First-principles data

pristine Rh(111), band of the bend of CH bonded to two C and Co (mixed with the C-C stretch of CH bonded to two C and Co; the highest in wavenumber of 6 such; 2 modes per cell) at the reacting site after the step CoCp(CO)2 → Co(C5H5)(CO)* + CO*, in-plane cell area of 1.0 nm²
functional: rev-vdW-DF2
remark: not checked against measurements; the product may have lower forms
infrared intensity per cell for polarization perpendicular to the surface: 0.3 km/mol

a-GaZnO (Ga:Zn = 1:5), Zn atom (bonded to 4 O; 3.98 Å from the defect) at interstitial H (charge -1; as H on metal; nearest metals Zn at 1.5 Å, Zn at 2.0 Å, Zn at 2.7 Å, Zn at 2.8 Å and Zn at 3.0 Å)
functional: DFT-r2SCAN
remark: such values missed their lab check; a learned potential made the glass; usually not the lowest form at this charge
nuclear quadrupole coupling constant C_Q of ⁶⁷Zn: 23.8 MHz
quadrupole asymmetry parameter η: 0.19

BSG oxide with a 4:15 B-to-Si atomic ratio (simulation cell Si30B8O72), reaction Si-O + H2 → Si-H + H-O of one molecule with one Si-O bond, at one 1.63 Å bond picked for a low transition state and for a low product, with the attacked Si bonded to 4 O, and the leaving O to 1 B and 1 Si at an angle of 137° to the bond, in the product
functional: r2SCAN+rVV10
remark: the glass is a bond-switching model
atoms-in-molecules (AIM) charge on the Si undergoing attack: 3.12 e
net atomic charge of the leaving O from Bader analysis: -1.42 e
Bader charge on the attacking H atom of the molecule: -0.66 e
AIM charge on the hydrogen atom being transferred: 0.63 e

CH3NC(CH3)(O)O* dissociation to CH3NC(CH3)O* + O* at the (111) surface of copper
functional: rev-vdW-DF2
remark: this method missed its lab check
activation barrier relative to the adsorbed reactant: 0.14 eV

clean monoclinic HfO2(001) surface, surface Hf atom (bonded to 5 O, and to Cl of the adsorbate; 0.9 Å below the adsorbate-free surface's top heavy atom; one of 2 alike) beside intact adsorbed AlCl3, adsorption density 0.95 nm⁻²
functional: HSE06 ΔSCF on r2SCAN+rVV10 geometries
remark: its lab check passed, but had no case like this; the surface is metastable, as it has a lower form; its calibration, in a metal, may not carry over; at best metastable, as a reacted form is lower; less sure for a transition metal in a compound
EB(Hf 4f7/2) (adsorbate-free surface E_vac = 0, calibrated to one experimental line): 22.28 eV

monoclinic Ga2O3, sulfur substitutional on oxygen, threefold O site, two Ga_oct neighbors, charge +2, off-center S, free-carrier scattering neglected, 1e20 cm⁻³ defects, directional average
functional: PBEsol (partly with r2SCAN force constants) + T-matrix and Boltzmann transport
remark: the same calculation in r2SCAN missed its lab check on dopants that give free carriers
LTC at room temperature with the defect modelled solely by its mass difference ΔM: 16.8 W/(m·K)

hydrolysis of the Si-Si bond in SiH2(SiH3)-SiH3 (a cluster model of silicon) in aqueous solution, microsolvated by 6 additional waters, in pure water, direct adduct-free channel
functional: LC-ωPBE-D3(BJ)/SMD//B3LYP-D4
remark: this method missed its lab check
reactant-complex free energy at 25 °C, referenced to the free reactants: 18.8 kJ/mol
Gibbs energy of TS1 with respect to the separated reactants at 25 °C, step with Si-O bond formation, Si-Si bond scission and 2 H transfers: 125.4 kJ/mol
Gibbs free energy of the intermediate (bond cleaved, new group on the central atom) relative to the separated reactants at 25 °C: 124.7 kJ/mol
relative Gibbs energy of the post-reaction complex (25 °C, separated reactants as zero): -32.0 kJ/mol

substrate-free HfO2 film 6 cation layers thick, cut parallel to the (001) plane of the antipolar Pbca crystal, Gd in the cation layer nearest the surface, 2 Gd-for-Hf substitution and 1 missing O per 52 Å² cell, nothing adsorbed, axes of the 10.0 × 5.2 × 5.0 Å cell
functional: LDA on r2SCAN+rVV10 geometries
remark: not checked against measurements
dopant formation energy with bixbyite Gd2O3 as source and monoclinic HfO2 as sink: -0.432 eV per Gd
change in vacuum-level discontinuity on dopant incorporation (surface near the dopants minus remote surface): -1.66 eV

amorphous SiO2 with 4.1 OH per nm², band of the O-H stretch of weakly hydrogen-bonded OH bonded to Si (one mode per cell) at the reacting site after the step O-H* + O-Si(nPr)Cl2* → (O)2Si(nPr)Cl* + HCl (earlier: Si(nPr)Cl3 binds at O-H and loses Cl as HCl), 1.5 nm² cell
functional: r2SCAN+rVV10
remark: one small patch, and a learned potential made the glass; the product may have lower forms
average length of the stretching bonds: 0.962 Å
longitudinal interatomic force constant (Cartesian IFC) of the bond: 48.7 eV/Å²
H···Cl hydrogen-bond length: 2.41 Å

bond scission step AlH(CH3)2* → Al(CH3)2* + H* on the Al/Co-terminated (110) facet of CoAl at an initial coverage of 6.6 Cl* per nm², in-plane cell area 0.91 nm²
functional: optB88-vdW//rev-vdW-DF2
remark: this method puts whole depositions too far uphill
reaction energy with each species adsorbed separately: -0.31 eV

dissociation step Mo(NH)(PF3)(ad) → Mo(PF3)(ad) + NH(ad) on β-Mo2N(001) with mixed Mo/N termination
functional: optB88-vdW//rev-vdW-DF2
remark: this method puts whole depositions too far uphill
reaction energy with each species adsorbed separately: 0.34 eV

otherwise H-covered Ge(001)-2×1, reaction GeCl4(g) → GeCl3* + Cl* (dissociative adsorption; GeCl3 goes to the Sn atom and Cl to the Ge atom) at neighbouring atoms of two dimers in one row (bare Ge and bare Sn), 2.56 nm² cell
functional: r2SCAN+rVV10
ΔZPE‡ (transition state minus adsorbed state): -0.01 eV
zero-point vibrational energy (ZPVE) correction to the TS energy, relative to the separated reactants: 0.00 eV
ZPE correction to the adsorption energy of the unreacted adsorbed state: 0.01 eV
zero-point vibrational contribution to the energy of reaction, with the separated reactants as the zero of energy and the product as the final state: 0.02 eV